gaseous PtF (name: platinum monofluoride) was studied in binary-encounter-Bethe (BEB) theory on Hartree-Fock orbitals with an ωB97M-V threshold (remark: not checked against measurements; its ionization threshold is unsure; Hartree-Fock's electronic state may differ from DFT's), where its total electron-impact ionization cross section Q$_{ion}$(10 eV) equals 0.00191 Å², its total electron-impact ionization cross section Q$_{ion}$(12 eV) equals 0.234 Å², its total electron-impact ionization cross section Q$_{ion}$(15 eV) equals 1.10 Å², its total electron-impact ionization cross section Q$_{ion}$(20 eV) equals 2.68 Å², its total electron-impact ionization cross section Q$_{ion}$(30 eV) equals 4.84 Å² and its total electron-impact ionization cross section Q$_{ion}$(50 eV) equals 6.67 Å². Substitutional Zr on the Ir sublattice at an anti-phase boundary on (110) in IrAl in Pm$\bar{3}$m (shift vector 1/2[1$\bar{1}$1], laterally offset from the ideal fault structure) was studied in PBEsol on r2SCAN geometries (remark: not checked against measurements; this method finds another magnetic state), where its ΔE$_{seg}$ (site adjacent to the fault plane, nearest position, negative = segregation favored) equals -1.596 eV. The reaction HCl(g) → HCl(surface, split or whole) on initially bare bixbyite Y$_2$O$_3$(111) surface at an adsorbed HCl coverage of 3.1 nm⁻² (1.94 nm^2 surface supercell) was studied in RPA@PBEsol//r2SCAN+rVV10 (remark: not checked against measurements; a rebuilt layer, which a real surface needn't reach), where its mean energy change of the reaction on going from zero to this coverage equals -2.71 eV. Nb on a lattice site (Nb$_{\mathrm{Au}}$) in Au (gold) in Fm$\bar{3}$m was studied in DFT (PBEsol) (remark: this method missed its lab check), where its formation energy change ΔE$_{form}$ for a -1.5% hydrostatic change in cell volume equals 11 meV, its formation energy change ΔE$_{form}$ for a +1.5% hydrostatic change in cell volume equals -10 meV, its formation energy relative to the unstrained crystal at -2% biaxial strain in the (111) plane equals -57 meV, its formation energy relative to the unstrained crystal at +2% biaxial strain in the (111) plane equals -61 meV, its ΔE^f (σ ∥ [100], ε = -1%) equals -4 meV and its ΔE^f (σ ∥ [100], ε = +1%) equals -6 meV. An O atom (bonded to 1 In and 2 Ga; 2.98 Å from the defect) at an O vacancy holding one H (charge +1; as H on metal; the missing O was bonded to 2 In, 1 Ga and 1 Zn; nearest metals In at 2.0 Å, In at 2.2 Å, Zn at 2.5 Å, Ga at 2.8 Å and Zn at 3.6 Å) in amorphous In-Ga-Zn-O (In:Ga:Zn = 5:1:3) was studied in DFT (r2SCAN) (remark: such values missed their lab check; a learned potential made the glass; the structure isn't a minimum in HSE06), where its nuclear quadrupole coupling constant C_Q of ¹⁷O equals 5.16 MHz and its η$_Q$ equals 0.22. 3C-SiC (space group F-43m) doped with 3.0×10²¹ cm⁻³ N occupying 6.25% of the C sites (periodic neutral impurities, r2SCAN lattice of the undoped host, spin-orbit coupling neglected) was studied in LAK on r2SCAN geometries (remark: the same calculation in HSE06 missed its lab check), where its calculated Δ(E$_C$ − E$_V$) of the pristine host with the same density n of jellium-compensated electrons equals -0.103 eV, its optical effective mass m*$_{opt}$ of the dopant-free host with as many extra electrons and a uniform neutralizing background equals 0.414 m0 and its unscreened free-carrier plasma energy of the undoped crystal with as many electrons and a uniform neutralising background equals 3.17 eV. the reaction CO* → C* + O* on Al-terminated γ-TiAl(110) was studied in RPBE//rev-vdW-DF2, where its barrier height from the adsorbed reactant to the transition state equals 0.51 eV and its transition-state level on the energy profile, with the gas-phase reactant as zero equals -0.39 eV. Within r2SCAN+rVV10, the reaction N-SiH2Cl* + H → N-SiHCl* + H2 (hydrogen abstraction by a radical; following N-H* + SiH2Cl2 → N-SiH2Cl* + HCl; the grafted Si is bonded to one NH of the surface) on β-phase Si$_3$N$_4$(0001) with surface group densities of 6.0 nm⁻² (NH$_2$) and 6.0 nm⁻² (NH) (periodic surface cell, 1.50 nm²) is found to have a d(H–H) at the TS (bond formed) of 1.41 Å, a d(Si–H) at the TS (bond cleaved) of 1.53 Å and a lower bound on the imaginary frequency of the transition state of 279 cm⁻¹. Within PBEsol on r2SCAN geometries, the recoil ejection of Ga(OH) from the surface of rearranged form of amorphous InGaZnO4 with OH (kick along the outward normal to the group Ga(OH) as a whole, which has 3 Ga-O bonds to the surface and whose Ga lies 2.48 Å below the highest atom, 1.16 nm² cell at 0 K) (remark: not checked against measurements; a learned potential made the glass) is found to have an energy cost of removing a neutral Ga(OH) group with both fragment and surface held rigid of 8.54 eV. O-vacancy defect near the interface of an amorphous HfO$_2$ film on amorphous In$_2$O$_3$ (2.0 Å into the amorphous HfO2 from interface 1, total charge +1, reaction: H in the O vacancy → the vacancy + H on a nearby anion) was studied in r2SCAN + transition-state theory with a kT/h prefactor (remark: one path at one site in one model; the products have a lower arrangement; not checked against measurements), where its log10 of the ZPE-corrected reverse rate constant in s⁻¹ at 125 °C equals 4.1 and its log10 of the ZPE-corrected reverse rate constant in s⁻¹ at 400 °C equals 8.0. Within r2SCAN+rVV10, P21/c-HfO$_2$ (polar-phase (111) in-plane lattice, ε$_∥$ = -1%, this phase in its lowest-energy epitaxial orientation) (remark: the monoclinic phase is strongly distorted) is found to have a density (ρ) of 10.119 g/cc and an effective infrared-active mode frequency of 303 cm⁻¹. Within LAK, Ba2Mg3Si4 in C2/m (r2SCAN structure, axes b < a < c) is found to have an average Fermi velocity of 3.76 ×10⁵ m/s. IrGa$_2$ in Cmcm (r2SCAN-relaxed structure, a < c < b) was studied in r2SCAN + SOC, where its G/A (ballistic) across (001) equals 0.188 ×10¹⁵ S/m², its G/A (ballistic) across (100) equals 0.581 ×10¹⁵ S/m², its G/A (ballistic) across (010) equals 0.175 ×10¹⁵ S/m², its G/A (ballistic) across (110) equals 0.559 ×10¹⁵ S/m², its G/A (ballistic) across (101) equals 0.552 ×10¹⁵ S/m² and its G/A (ballistic) across (011) equals 0.175 ×10¹⁵ S/m². Within r2SCAN ΔSCF on r2SCAN+rVV10 geometries, a surface Mg atom (bonded to 5 O, and to C of the adsorbate; 0.1 Å above the adsorbate-free surface's top heavy atom) beside intact adsorbed CF2 on clean MgO(100) slab (at a coverage of 0.71/nm²) (remark: its lab check passed, but had no case like this; at best metastable, as a reacted form is lower) is found to have a Mg 2p3/2 binding energy shift relative to the substrate peak of 0.34 eV, a Mg 2p3/2 CLS in the initial-state approximation, relative to the substrate peak of 0.16 eV and a final-state contribution to the Mg 2p3/2 core-level shift relative to the substrate peak of 0.18 eV. gaseous ReF (name: rhenium monofluoride) was studied in B2GP-PLYP-D3(BJ)//ωB97X-D3(BJ) (remark: a ground state's spin is unsure), where its ΔE$_{elec}$ (septet minus quintet) equals 0.30 eV. the CsCl-type RuAl(110) / 6 atomic planes of rock-salt TiN(001) / CsCl-type RuAl(110) junction (stacking sequence from the bottom, 7:10:7 surface-cell match, coherency strain at most 0.9%, relative azimuthal rotation of close-packed rows between neighbours 9° then 9°) was studied in DFT (r2SCAN) (remark: this method missed its lab check; an idealized interface; it has moments that may be an artifact), where its W$_a$, TiN/overlying RuAl interface equals 2.22 J/m^2. An O atom (in CO; bonded to C) of reacted COS (split into CO (on Cu) and S (on Cu)) on pristine Cu(111) (at a coverage of 1.14/nm²) was studied in r2SCAN on r2SCAN+rVV10 geometries (remark: other products may be lower), where its O Bader charge (ground state) equals -1.06 e, its Bader charge on O in the core-hole state, including the charge of the hole equals -0.72 e and its Bader electrons gained by the adsorbate upon core-hole creation (overestimates the charge transfer) equals 1.00. Within optB88-vdW//rev-vdW-DF2, the reaction Cu(iPr-amd)* → Cu* + iPr-amd* on Al-terminated θ-CuAl2(001) precovered with 21.9 Cu per nm² (1.83 nm² cell, iPr-amd: N,N'-diisopropylacetamidinate) (remark: the same calculation in rev-vdW-DF2 missed its lab check on clean surfaces' barriers; the surface itself rearranges; the layer rearranges into a lower form than its reference; the saddle has no imaginary mode on a rigid slab; counts from the reactant's rearranged layer; the layer is metastable) is found to have a barrier height from the adsorbed reactant to the transition state of 0.17 eV. Within transition-state theory on HSE06-D3(BJ)//r2SCAN+rVV10, bis(cyclopentadienyl)dihydridomolybdenum adsorbed on a full inhibitor layer of acetylacetone (enol) (bound by Hacac + OH* → C5H7O2* + H2O; 3.6 per nm²) on a-Al$_2$O$_3$ with an OH site density of 7.2 sites/nm² (lateral cell area 1.11 nm², under 10 Pa of gas) (remark: not checked against measurements; one patch of a glass that a learned potential made; the slab has a lower form; with estimated vibrations) is found to have a common logarithm of the fraction of sites occupied by the intact molecule at equilibrium at 250 °C, disregarding reactions of -7.5. the pre-reaction complex in the gas-phase reaction of C$_6$H$_5$NH$_2$ with cyclo[OSiH$_2$OSiH$_2$] to give C$_6$H$_5$NHSiH$_2$OSiH$_2$OH (singlet; second reactant: a molecular model of a siloxane ring of two Si; surface modeled: silica) was studied in ωB97X-D3(BJ), where its relative entropy at 298 K and 1 bar (vs. separated reactants) equals -163.2 J/(mol K) and its Hirshfeld partial charge summed over the first reactant's atoms equals 0.27 e. The Ga–F complex (Ga$_{\mathrm{Sn}}$–F$_{\mathrm{O}}$) in rutile tin dioxide (q = 0) was studied in DFT (r2SCAN), where its average Bader charge of 2 O atoms 3.2 Å from the defect center equals -1.29 e, its average Bader charge of 2 O atoms 3.9 Å from the defect center equals -1.29 e and its q$_{Bader}$(Sn) for one atom 4.0 Å from the defect center equals 2.58 e. the oxidation of the Si-Si linkage in SiH(SiH$_3$)F-SiH$_3$ (a molecular model of silicon) in aqueous media with H$_2$O$_2$ as the oxidant (3 additional explicit water molecules, 1 M etchant, stepwise oxidation) was studied in r2SCAN-D4/SMD//B3LYP-D4 (remark: this method missed its lab check), where its maximum Gibbs energy rise from the reactants or any minimum to a later transition state at 25 °C equals 37.3 kJ/mol and its log10 of the Eyring rate constant per bond (s⁻¹) at 25 °C and 1 M etchant equals 6.3. Within r2SCAN+rVV10, the reaction [C4H10O3P]* + Ru(tmm)(CO)3 → [C4H10O3P]Ru(tmm)(CO)2* + CO (Ru(tmm)(CO)3 = tricarbonyl(trimethylenemethane)ruthenium) at a full inhibitor layer of butylphosphonic acid (bound by BuPO3H2 + OH* → PC4H10O3* + H2O; 3.4 per nm²) on a-SiO$_2$ with an OH site density of 4.1 sites/nm² (simulation cell cross-section 1.45 nm²) (remark: an unconfirmed saddle; one patch of a glass that a learned potential made; the slab has a lower form) is found to have a d$_{TS}$(Ru–O), reacting atoms of 2.78 Å and a d$_{TS}$(Ru–C), reacting atoms of 2.68 Å. Within DFT (r2SCAN), the H–In complex (H$_{\mathrm{i}}$–In$_{\mathrm{Si}}$) in c-silicon (charge 0, C1 but nearly Cs symmetry, local vibrational mode: the 2nd highest of 2) (remark: less sure, as it changed much in a smaller cell) is found to have a mode kinetic energy fraction on the defect H of 0.83, a mode KE fraction on one Si (1.49 Å from defect H) of 0.12 and an angle of the mode eigenvector to a ⟨110⟩ axis at the defect's hydrogen atom of 25 degrees. gaseous Si(CF3)Cl (name: chloro(trifluoromethyl)silicon) was studied in ωB97X-D3(BJ), where its Si–C separation equals 1.983 Å, its Si–Cl separation equals 2.053 Å and its C-Si-Cl bond angle equals 96 degrees. Ti substituting for Ni (Ti$_{\mathrm{Ni}}$) in NiSi (nickel monosilicide) in Pnma was studied in PBEsol + defect scattering theory (remark: not checked against measurements), where its direction-averaged residual resistivity per atomic percent in the dilute limit equals 43.1 μΩ cm per at.%. the reaction CH2CH* → CH2* + CH* on Ru(10-15) was studied in harmonic transition-state theory on rev-vdW-DF2 (remark: this method missed its lab check on barriers), where its base-10 logarithm of the forward reaction rate constant in s⁻¹ at 200 °C equals 1.7, its base-10 logarithm of the forward reaction rate constant in s⁻¹ at 300 °C equals 3.8, its base-10 logarithm of the forward reaction rate constant in s⁻¹ at 400 °C equals 5.2 and its log10 of the reverse rate coefficient in s⁻¹ per surface site at 300 °C, for unit coverages of the reacting species equals -0.2. gaseous [Cu(OMe)]2 was studied in PBE0-D3(BJ), where its dipole moment equals 5.53 D, its HOMO energy, E$_{HOMO}$ equals -5.77 eV, its calculated E$_{LUMO}$ − E$_{HOMO}$ equals 2.68 eV, its zero-point energy (ZPE) equals 219.6 kJ/mol, its S⦵(298 K) equals 416 J/(mol K) and its harmonic wavenumber of the most intense infrared absorption equals 1082 cm⁻¹. a neutral Mo atom interacting with a neutral I atom in vacuum (state: lowest found, energy reference: free atoms) was studied in scalar-relativistic LDA (remark: not checked against measurements), where its V(r = 0.35 Å) equals 8550.5 eV, its V(r = 0.4 Å) equals 5877.9 eV, its V(r = 0.45 Å) equals 4229.2 eV, its V(r = 0.5 Å) equals 3146.9 eV, its V(r = 0.6 Å) equals 1805.9 eV and its V(r = 0.7 Å) equals 1044.0 eV. Within hybrid DFT (HSE06), Mg on Zr's site in ZrO2 in P42/nmc is found to have an upper limit of the stable charge-state range of 2 e and a lowest stable charge state of -2 e. Within transition-state theory on r2SCAN+rVV10, the reaction RuO4 → RuO4* (between the inhibitors) at a full inhibitor layer of benzotriazole (bound by benzotriazole → C6H4N3* + ½ H2; 5.0 per nm²), less one molecule per cell, on bare TiN(100) (1.78 nm² cell, gas at 10 Pa) (remark: not checked against measurements; from a constrained structure, not a true saddle; the adsorbed precursor is ionized, so this holds only at about one per cell; the top may be a constrained point on the way into the layer; with estimated vibrations) is found to have a log10 of the pre-exponential factor for the reaction from the adsorbed state in s⁻¹ at 250 °C of 12.1 and a lg(k/s⁻¹) for the reaction starting from the adsorbed state, 250 °C of 3.5. atomic F adsorbed on Si0.5Ge0.5(100)-(2×1), with one Cl on each dimer atom (surface coverage 0.82 /nm²) was studied in r2SCAN+rVV10 (remark: one random arrangement of the alloy; a bond of the surface opens), where its net charge of the adsorbed species by Bader partitioning equals -0.89 e, its VL shift upon adsorption equals -0.04 eV and its magnitude of the net Hirshfeld spin moment on the adsorbate equals 0.00 Bohr magnetons.